Computed values

Within r²SCAN, bromine substituting for selenium (Br_Se) (next to 2 Mo and 1 W) in a sheet of MoWS2Se2 (substituted fraction x = 1/12) is found to have an a of 3.258 angstrom, a cell length b of 5.644 angstrom, a thickness t measured between outermost atomic centres of 3.320 angstrom and a per-atom area change ΔA/A0 of 0.548 %.